Crystal  System  Method  Remark  Result
gaseous HfCl3(OMe)⁻  doublet, anion of: trichloro(methoxo)hafnium  ωB97X-D3(BJ)  -  E_ZPE 1.202 eV
vitreous Si3N4  reaction Si-N + H2 → Si-H + H-N of one molecule with one Si-N bond, at one 1.66 Å bond picked for a low transition state and for a low product, with the attacked Si bonded to 4 N, and the leaving N to 2 Si at an angle of 113° to the bond, at the transition state  r2SCAN+rVV10  a learned potential made the glass; the attacked bond doesn't fully break  net Bader charge of the silicon atom under attack 3.07 e; net Bader charge on the departing N -2.12 e; q_Bader(attacking H of the molecule) -0.44 e; partial charge (Bader) on the transferred H 0.32 e